Simulation summary

BaCa2Al (space group P4/mmm)
functional: HISS+SOC
density of states within about 0.2 eV of the Fermi level: 0.886 states/eV per atom
mean Fermi velocity: 3.563 10⁵ m/s